Computed values

the third transition state in the aqueous cleavage of the Si-N bond of Si(NH2)2F-NHSiH3 (a cluster model of silicon nitride) by HF2⁻ with NH4⁺ (3 further explicit waters, etchant at 1 mol/L, its parts already together, associative path; at this point: Si-O forms) was studied in ωB97M-V/SMD//B3LYP-D4, where its Si-N Wiberg bond order (bond to the leaving group) equals 0.77, its intrinsic atomic orbital charge on the central Si equals 1.89 e, its intrinsic atomic orbital charge on the leaving N equals -1.20 e and its Si-O Wiberg bond order (forming bond) equals 0.09.